First-principles data

formula & symmetry & case & method & remark & result \\
\hline
NaNbO3 in the hexagonal 4H structure & - & stress-free & r2SCAN+rVV10 & not checked against measurements; functionals give different forms of the 4H hexagonal cell; the 4H hexagonal cell's phonons weren't tested & energy with the perovskite phase taken as zero 597.7 meV per formula unit \\
wurtzite AlN & P63mc & Hf migration by the interstitial mechanism, path: the lowest for long-range travel within one plane, charge +2 & HSE06 & not checked against measurements & Em 2.51 eV \\
beta-trisilicon tetranitride & #176 & platinum interstitial defect (Pt_i), charge +1, spin 1/2, about Ci symmetry, nucleus: Pt with 6 N at 2.40 to 2.67 Å, part of the defect and with the most spin & PBEsol on HSE06 geometries & - & Voronoi spin population of the atom 0.625 electrons \\
cobalt disilicide & #225 & unsupported 0.61-nm-thick nanosheet with (111) faces, made, 6 atomic layers, both faces Si-terminated and cut 0.77 Å above the next Co layer, with 8.2 H atoms/nm² adsorbed in an ordered layer on the top face & RPBE on rescaled r2SCAN geometries & - & DOS at EF per conductor atom 0.247 states/(eV atom) \\